| crystal | symmetry | case | theory | remark | result |
|---|---|---|---|---|---|
| amorphous oxide with a metal composition of In:Ga:Zn = 4:1:1 | - | O atom (bonded to 3 In and 1 Ga at 1.87 to 2.41 Å), quenched structure 6, no defects | r²SCAN | such values missed their lab check; a learned potential made the glass | ¹⁷O quadrupolar coupling constant C_Q 3.35 MHz; EFG asymmetry parameter η 0.36 |
| polar orthorhombic hafnium oxide | #29 | Zr-on-Hf substitution, net spin moment: 0 μB for charge 0, 1 μB for charge -1 | HISS | from an extrapolated curve; such barriers missed their lab check, and real ones can be far lower | classical barrier for electron capture at charge state 0 (configuration-coordinate diagram) 0.03 eV; E_b (Marcus), electron capture, q = 0 0.03 eV |
| oxygen monovacancy in the near-interface region of nitrogen-incorporated SiO₂ on the 4H-SiC polar faces | - | 2.3 Å into the amorphous SiO2 from interface 1, the Si face, (0001), of 4H-SiC against nitrided SiO2, total charge 0, reaction: among the atoms of Si-Si + HF, a step that breaks Si-Si and F-H and forms Si-H, Si-H and Si-F | HISS | one path at one site in one model; not checked against measurements | energy of the initial state with respect to the neutral site plus free HF 0.21 eV; final-state energy, E_FS, with the bare neutral site and HF in the gas phase as the energy zero 0.25 eV |
| clean In₀.₅Ga₀.₅As(110) surface | - | etch step *AsH2 + *AsH → *As + AsH3(g) (AsH3 forming from AsH2 and a neighbouring AsH; once the site has reacted with 3 HBr), simulation cell of 1.46 nm² | HSE06-D3(BJ)//r2SCAN+rVV10 | its k-points omit Γ, so the gap may be too wide; the alloy is an ordered stand-in; the initial surface may have a lower form | theoretical energy gap E_g of the thin slab with its surface states prior to the reaction 2.04 eV; slab valence band maximum (VBM) including surface states, relative to vacuum, before reaction -6.23 eV; LUMO level of the slab before the etch step (E_vac = 0) -4.19 eV |
| gas-phase dissociative electron attachment e⁻ + TeMe(NHtBu) → Te(NHtBu) + CH3⁻ | - | - | CCSD(T)//ωB97X-D3(BJ) | not checked against measurements | 0 K thermochemical threshold energy 2.10 eV |
| a single Co adatom on one layer of pseudomorphic Ru on Rh(111) | - | - | transition-state theory on PBEsol | not checked against measurements; the added element's arrangement is assumed | hopping rate per path in the easiest direction at 25 °C 3.2e+07 s⁻¹; hopping rate per path in the easiest direction at 100 °C 3.2e+08 s⁻¹; hopping rate per path in the easiest direction at 250 °C 4.5e+09 s⁻¹; hopping rate per path in the easiest direction at 400 °C 1.9e+10 s⁻¹ |
| β-gallium oxide | - | N-on-O substitution adjacent to a Sn-on-Ga substitution, charge +1, spin 1/2, on the Ga site with 6 O at a mean 2.00 Å and the O site with 3 Ga at a mean 1.87 Å, about Cs symmetry, nucleus: Sn with 5 O at 2.03 to 2.11 Å and 1 N at 2.05 Å, part of the defect, 2.05 Å from the atom with the most spin | HSE | the isotropic part lacks core polarization | Fermi contact term of the ¹¹⁹Sn hyperfine interaction 340 MHz; axial component b of the tin-119 hyperfine tensor (A∥ = A_iso + 2b) 10.1 MHz |
| isolated TiO₂(101) slab of 4 cation layers cleaved from bulk anatase (I41/amd) | - | 2×1 lateral cell, per face 1 × 3 O taken out and 1 × 2 N put in their place, per 39 Å² cell | r2SCAN+rVV10 | not checked against measurements; these methods wrongly put other TiO2 phases below rutile | formation energy relative to bulk rutile (P42/mnm) phase and gas-phase NH₃ and H₂O at 0 K 893.5 meV per cation; bulk energy of the corresponding polymorph with respect to rutile (P42/mnm) -4.3 meV per cation |
| amorphous Si3N4 with 4.3 F and 4.3 NH per nm² | - | etch step (*N)3SiF + H(g) → (*N)2SiHF + *N• (H• breaking the Si-N back bond, from the Si side), at a site with one Si that starts bonded to F at 1.58, N at 1.73, N at 1.77 and N at 1.80 Å, whose 1.80 Å bond breaks, 1.16 nm² cell | r2SCAN+rVV10 | one patch of a glass that a learned potential made; one site of one small amorphous model; the surface is metastable, as it has a lower form | transition-state Hirshfeld charge of the reacting silicon atom 0.47 e; transition-state Hirshfeld charge of the reacting hydrogen atom -0.02 e |
| CH₃CH₂OH* → CH₂CH₂OH* + H* step on the (0001) facet of Ru precovered with 2.9 TMM per nm² | - | 1.02 nm² cell, tmm: trimethylenemethane | r2SCAN+rVV10//rev-vdW-DF2 | the same calculation in rev-vdW-DF2 missed its lab check on clean surfaces' barriers | reaction barrier measured from the adsorbed reactant 1.08 eV; reverse barrier referenced to the products adsorbed separately 0.96 eV; apparent activation barrier, referenced to the gas-phase reactant 0.71 eV |
| tin in place of an ruthenium atom in amorphous Ru₅₀Zr₅₀ | - | mean value over the sites sampled | RPBE on r2SCAN geometries | the same calculation in r2SCAN missed its lab check; a learned potential made the glass; some hops differ from the host atom's; sites were chosen for an easy hop of the host's atom | vacancy-hop activation energy relative to Ru self-diffusion (migration barrier difference minus binding energy) -0.23 eV |
| GaF₃(011̄2) surface at its five-coordinated site | - | reaction Ga* + 3 F* + 2 Hacnac(g) → Ga vacancy + GaF(acnac)2(g) + 2 HF(g) (acnac = 4-iminopent-2-en-2-olate) at a top Ga atom (originally bonded to 5 F), surface area of 2.01 nm² per cell | RPBE//r2SCAN+rVV10 | r2SCAN+rVV10 missed its lab check on which materials etch | overall reaction energy per atom removed 1.77 eV |
| the reactant complex of the gas-phase ligand exchange HfH2(CH3O)2 + AlH3 → HfH3(CH3O) + AlH2(CH3O) | - | singlet | PW6B95-D3(BJ)//ωB97X-D3(BJ) | not checked against measurements | enthalpy minus the summed enthalpies of the isolated reactants, all at 298 K -154.9 kJ mol⁻¹ |
| non-crystalline In-Zn oxide of metal composition In:Zn = 1:2 | - | mean spectrum of 8 random O atoms, quenched sample no. 1, free of defects, convolved with a 1 eV broadening function, energies calibrated on the observed peak of ZnO | r2SCAN with a full core hole | such values missed their lab check; a learned potential made the glass | oxygen K-edge photoabsorption onset (defined by σ reaching 0.25 Mb) 531.60 eV; centroid energy of the O K-edge absorption spectrum between 528 and 548 eV 538.38 eV; oxygen K-edge absorption peak energy (1st of 2 peaks) 534.2 eV; O K-edge absorption peak energy (2nd of 2 peaks) 537.0 eV |
| Ga_Hf near the a-HfO₂/a-In₃GaZn₂O₈ interface | - | 2.0 Å into the amorphous HfO2 from interface 2, at a site bonded to 7 O, Fermi level at the VBM of amorphous In3GaZn2O8, against α-Ga and hcp Hf | HISS | one site in one model; a hybrid's energy for a metal is a doubtful reference; not checked against measurements | formation energy for a defect charge of +1 5.76 eV; formation energy for a defect charge of 0 8.12 eV; formation energy for a defect charge of -1 9.46 eV |
| Si(100)-2×1 with each dimer capped by one NH₂ and one H and all NH₂ aligned along one side of the row | - | etch step (*Si)2(*SiH)Si(NH2) + HF(g) + HF(g) → (*Si)2SiF(NH2) + *SiH2 + HF(g) (HF breaking the Si-Si dimer bond, with a second HF as the proton's relay), simulation cell of 1.18 nm² | r2SCAN+rVV10 | - | ΔE_ZPE (coadsorption of both molecules, before reaction) 0.16 eV; ΔE_ZPE (separated reactants → separated products) 0.03 eV |
| (101) surface of α-cristobalite SiO₂ with 4.9 Q³ silanols/nm² | - | band of the O-H stretch of weakly hydrogen-bonded OH bonded to Si (the higher in wavenumber of 2 such; one mode per cell) at the reacting site before the step Hf-O-H* + TiCl4 → Hf-O-TiCl3* + HCl (earlier: HfCl4 binds at O-H and loses Cl as HCl, then H2O replaces the grafted group's Cl with OH, releasing HCl (three times)), in-plane cell area of 1.6 nm² | r2SCAN+rVV10 | such values missed their lab check in r2SCAN+rVV10 | harm. freq. 3777 1/cm; vibrational wavenumber in the harmonic approximation with hydrogen exchanged for deuterium 2751 1/cm |
| amorphous HfO₂ film on amorphous SiO₂ | - | Hf atom (bonded to 6 O at 1.92 to 2.58 Å; 2.2 Å from the defect's centre; 4.7 Å into the amorphous HfO2 from the other interface) at an O vacancy (charge +2; 5.5 Å into the amorphous HfO2 from the interface) in a stack | r2SCAN ΔSCF on HSE06 geometries | atoms' shifts narrowly missed their lab check; one small model of the interface; the frozen core made Hf's shifts 21% too large in test molecules | Hf 4f binding energy shift with respect to the same atom without the defect 0.61 eV |
| amorphous As2Se3 | - | reaction As-As + HCl → As-Cl + H-As of one molecule with one As-As bond, at one 2.52 Å bond picked as typical, with the attacked As bonded to 2 Se and 1 As, and the leaving As to 2 Se and 1 As at angles of 93° and 106° to the bond | transition-state theory on r2SCAN+rVV10 | not checked against measurements; a learned potential made the glass; other bonds change too; the highest of 4 saddles; rough, as the saddle's unstable mode wasn't resolved; no tunnelling or back reaction | log10 of the attempt frequency in s⁻¹ at 900 °C, including the zero-point energy factor 12.5 |
| Ir(CH₂CHCH₂)₃* → Ir(CH₂CHCH₂)₂(CH₂CHCH)* + H* on Ir(211) precovered with 7.7 O/nm² | - | in-plane cell area 1.82 nm² | harmonic transition-state theory on r2SCAN+rVV10//rev-vdW-DF2 | the same calculation in rev-vdW-DF2 missed its lab check on clean surfaces' barriers; may be too fast, as any rise to the separated fragments isn't counted | log10 k_fwd (s⁻¹) at 200 °C 10.3; log10 k_fwd (s⁻¹) at 300 °C 10.5; log10 k_fwd (s⁻¹) at 400 °C 10.7; log10 of the reactive sticking coefficient at 300 °C, neglecting site blocking by the layer 0.0 |
| adsorbate-free Co(0001) | - | intact adsorbed N2, surface concentration Γ = 1.19 nm⁻² | r2SCAN on r2SCAN+rVV10 geometries | - | surface work function in the presence of the adsorbate 5.04 eV |
| gas-phase TS for protolytic formation of Ti(CH₃CH₂O)F₃ from TiF₄ and CH₃CH₂OH with release of HF | - | along the singlet reaction coordinate | ωB97X-D3(BJ) | - | magnitude of ν_imag 602 1/cm; Hirshfeld charge of the first reactant fragment -0.14 e |
| amorphous Ga-Zn oxide (Ga:Zn = 1:2) | - | O atom (neighbours Ga at 1.91 Å (which has 4 O), Zn at 1.94 Å (4 O), Zn at 1.99 Å (3 O), Zn at 2.04 Å (4 O); 2.54 Å from the defect) at interstitial H (charge -1; as H on metal; nearest metals Zn at 1.7 Å, Zn at 1.7 Å, Zn at 2.6 Å, Ga at 2.7 Å and Zn at 2.7 Å) | LAK on r2SCAN geometries | such values missed their lab check; a learned potential made the glass; usually not the lowest form at this charge | ¹⁷O quadrupolar coupling constant C_Q 2.16 MHz; EFG asymmetry parameter η 0.60 |
| Cu2O | Pn-3m | interstitial H, charge 0, D2d symmetry | r²SCAN | - | average H–Cu bond length over 4 bonds to the defect H 1.822 angstrom; total spin magnetic moment 1 μ_B |